HfZrO4 (HZO) (Pc), La_{Hf}–v_{O} center, polar orthorhombic, layer-by-layer Hf/Zr ordering on (001), defect charge 0, total spin 1/2, O site (nearest neighbors: 2 Hf + 1 Zr, avg. 2.11 Å), defect point group ≈ C1
functional: HSE06
net spin on all the Hf atoms: 0.15 electrons
net spin on all the La atoms: 0.19 electrons
net spin on all the O atoms: 0.32 electrons
net spin on all the Zr atoms: 0.34 electrons